First-principles data

SOGGA run on monoclinic BaSr4SnS6 (C2/m) finished: energy of mixing ΔE_mix (reference states: Ba5SnS6 and Sr5SnS6, both in space group C2/m) = 6.508 meV per atom